{"formula": "Ti₂MoFe", "sg": "P2/m", "case": "+1% strain applied along the [001] axis", "xc": "MACE-MPA-0 (machine-learned potential)", "E_strained − E_unstrained [meV per atom]": 0.608, "uniaxial stress σ (positive in tension) [GPa]": 1.312}
{"formula": "Zr8O13", "sg": "R-3", "xc": "MACE-MPA-0 (machine-learned potential)", "bulk modulus K [GPa]": 150}